DFT results

vapor-phase SiF₂ insertion into a bond of SiF₄ producing SiF₃SiF₃ by ωB97M-V//ωB97X-D3(BJ) -> ratio of the Eckart tunneling-corrected to the uncorrected rate constant for the highest TS at 100 °C 1, ratio of the Eckart tunneling-corrected to the uncorrected rate constant for the highest TS at 200 °C 1, ratio of the Eckart tunneling-corrected to the uncorrected rate constant for the highest TS at 300 °C 1, ratio of the Eckart tunneling-corrected to the uncorrected rate constant for the highest TS at 400 °C 1
gas-phase abstraction Ru(cymene)(chd) + OH → Ru(cyclo[CH2CHCHCHCHCH])(cymene) + H2O, chd: 1,3-cyclohexadiene, cymene: p-cymene by ωB97M-V//ωB97X-D3(BJ) -> ratio of the Eckart tunneling-corrected to the uncorrected rate constant for the highest TS at 100 °C 1, ratio of the Eckart tunneling-corrected to the uncorrected rate constant for the highest TS at 200 °C 1, ratio of the Eckart tunneling-corrected to the uncorrected rate constant for the highest TS at 300 °C 1, ratio of the Eckart tunneling-corrected to the uncorrected rate constant for the highest TS at 400 °C 1
the gas-phase silylation TaH3Cp2 + Si2H6 → TaH2(SiH3)Cp2 + SiH4 by ωB97M-V//ωB97X-D3(BJ) -> ratio of the Eckart tunneling-corrected to the uncorrected rate constant for the highest TS at 100 °C 1, ratio of the Eckart tunneling-corrected to the uncorrected rate constant for the highest TS at 200 °C 1, ratio of the Eckart tunneling-corrected to the uncorrected rate constant for the highest TS at 300 °C 1, ratio of the Eckart tunneling-corrected to the uncorrected rate constant for the highest TS at 400 °C 1
the gas-phase oxidative addition MoBr4 + CH4 → MoH(CH3)Br4 by ωB97M-V//ωB97X-D3(BJ) -> quantum tunnelling correction factor at 100 °C from the Eckart model for the singlet pathway's highest transition state 1, quantum tunnelling correction factor at 200 °C from the Eckart model for the singlet pathway's highest transition state 1, quantum tunnelling correction factor at 300 °C from the Eckart model for the singlet pathway's highest transition state 1, quantum tunnelling correction factor at 400 °C from the Eckart model for the singlet pathway's highest transition state 1